DFT results

a-In–Ga–Zn–O with cation ratio In:Ga:Zn = 1:1:2, Zn atom (neighbours O at 1.86, 1.87 and 1.99 Å; nearest metal In at 2.70 Å; 2.47 Å from the defect) at an O vacancy holding one H (charge 0; as H on metal; the missing O was bonded to 1 In, 1 Ga and 2 Zn; nearest metals Ga at 1.8 Å, Zn at 2.3 Å, In at 2.5 Å, Zn at 2.5 Å and Ga at 3.4 Å)
functional: HSE06 on r²SCAN geometries
remark: not checked against measurements; a learned potential made the glass; the isotropic part lacks core polarization; this form is never the stable one in HSE06
isotropic ⁶⁷Zn hyperfine coupling: 9.7 MHz
principal ⁶⁷Zn hyperfine value (smallest in size): -0.9 MHz
principal ⁶⁷Zn hyperfine value (middle in size): 8.4 MHz
principal ⁶⁷Zn hyperfine value (largest in size): 21.6 MHz

amorphous Ga-Zn oxide (Ga:Zn = 2:1), Zn atom (neighbours O at 1.89, 1.92, 2.13 and 2.14 Å; H at 1.93 Å; nearest metal Ga at 2.88 Å; 1.93 Å from the defect) at interstitial H (charge 0; as H on metal; nearest metals Zn at 1.8 Å, Zn at 1.9 Å, Zn at 2.8 Å, Zn at 3.1 Å and Ga at 3.3 Å)
functional: DFT (r2SCAN)
remark: a learned potential made the glass; the isotropic part lacks core polarization; this form is never the stable one in HSE06
isotropic ⁶⁷Zn hyperfine coupling: -40.5 MHz
principal ⁶⁷Zn hyperfine value (smallest in size): -34.1 MHz
principal ⁶⁷Zn hyperfine value (middle in size): -38.7 MHz
principal ⁶⁷Zn hyperfine value (largest in size): -48.7 MHz

amorphous indium-zinc oxide (1:2 In:Zn), Zn atom (neighbours O at 1.94, 1.97, 2.00 and 2.14 Å; H at 1.97 Å; nearest metal Zn at 2.86 Å; 1.97 Å from the defect) at interstitial H (charge 0; as H on metal; nearest metals Zn at 1.8 Å, Zn at 2.0 Å, In at 2.2 Å, Zn at 3.1 Å and Zn at 3.1 Å)
functional: DFT (r2SCAN)
remark: a learned potential made the glass; the structure isn't a minimum in HSE06; the isotropic part lacks core polarization; this form is never the stable one in HSE06
isotropic ⁶⁷Zn hyperfine coupling: -28.7 MHz
principal ⁶⁷Zn hyperfine value (smallest in size): -24.4 MHz
principal ⁶⁷Zn hyperfine value (middle in size): -27.0 MHz
principal ⁶⁷Zn hyperfine value (largest in size): -34.6 MHz

a-In–Ga–Zn–O with cation ratio In:Ga:Zn = 1:3:6, Zn atom (neighbours O at 1.88, 1.95, 1.99 and 2.14 Å; nearest metal Zn at 2.82 Å; 2.38 Å from the defect) at an O vacancy (charge +1; the missing O was bonded to 2 Ga and 2 Zn; nearest metals Ga at 1.9 Å, Zn at 2.4 Å, Zn at 2.4 Å, Ga at 2.7 Å and Ga at 3.5 Å)
functional: HSE06 on r²SCAN geometries
remark: not checked against measurements; a learned potential made the glass; the isotropic part lacks core polarization; this form is never the stable one in HSE06
isotropic ⁶⁷Zn hyperfine coupling: 4.5 MHz
principal ⁶⁷Zn hyperfine value (smallest in size): 2.6 MHz
principal ⁶⁷Zn hyperfine value (middle in size): 3.8 MHz
principal ⁶⁷Zn hyperfine value (largest in size): 7.2 MHz